DFT results

* otherwise adsorbate-free GaP(110), reaction CH3* + H* → CH4(g) (recombinative desorption) at two top atoms that face each other across a trough (Ga-CH3 and P-H), computational cell spanning 1.25 nm^2: r2SCAN+rVV10 (remark: charges from the smooth valence density) Bader charge of the reacting Ga atom at the transition state 0.93 e, Bader charge of the reacting P atom at the transition state -0.74 e, Bader charge of the reacting H atom at the transition state 0.17 e, Bader charge of the reacting C atom at the transition state -0.48 e